| Crystal | Case | Theory | net Hirshfeld charge on the Zr atom [e] | per-atom Cl Hirshfeld charge [e] | Hirshfeld charge of the N(SiMe₃)₂ ligand [e] | Unpaired spin population on zirconium from Hirshfeld analysis | Hirshfeld ρs per Cl atom | Hirshfeld spin population on the bis(trimethylsilyl)amido ligand |
|---|---|---|---|---|---|---|---|---|
| gaseous ZrCl3(hmds)⁺ | doublet, cation of: (bis(trimethylsilyl)amido)trichlorozirconium | ωB97X-D3(BJ) | 0.70 | -0.10 | 0.60 | 0.03 | 0.01 | 0.94 |